Calculated properties

Formula & Symmetry & Case & Method & Result & experiment \\
\hline
Ag1 Cs2 F6 Tl1 & Fm$\bar{3}$m & - & r2SCAN+rVV10 & formation energy -2.36 eV per atom & - \\
Cr5 Li13 O18 & C2/c & - & r2SCAN+U+rVV10 & formation energy -2.15 eV per atom & - \\
Co3 Ni2 Rh1 & Amm2 & double counting: fixed, kelvin: 600 & PBEsol+DMFT at 600 K with a fixed double counting & magnetic ions' share of the states at the poorer edge of the gap by DMFT, taken as 0 if there is no gap or a wide band sets it 0.0 % & - \\
B4 Ce1 Os4 & P4$_2$/nmc & - & r2SCAN & density 14.52 g/cm³; energy above competing phases 113 meV/atom; cohesive energy 7.16 eV/atom; states at Fermi level 0.26 per eV per atom & - \\
F4 I2 Os1 & C2/m & - & r2SCAN & volume 22.6 Å³ per atom & - \\
CoCrO(PO4) & C2/c & - & r2SCAN+U & formation energy -2.21 eV per atom & - \\
Al1 La2 N1 O3 & Cmcm & without spin polarization & r2SCANh & formation energy -3.07 eV per atom & - \\
KZn2As2 & P-3m1 & - & r2SCAN & bulk modulus 41 GPa & - \\
Hg2 In1 O6 Ta1 & P2$_1$/c & - & HSE06 & volume 12.6 Å³ per atom & - \\
Ag2 Hg1 S4 Sn1 & Pc & - & HSE06 & calculated band gap 1.18 eV & Ag2 Hg1 S4 Sn1 (orthorhombic): band gap = 1.45 eV (77 K) \\
In1 K2 Li1 Sb2 & Ibam & - & PBE & density 3.74 g/cm³; cohesive energy 2.35 eV/atom & - \\
Bi2RuOsO8 & P-1 & - & r2SCAN & largest atomic moment 1.23 μB; magnetisation 0.00 T; size of the spin polarisation at Fermi level 100 % & - \\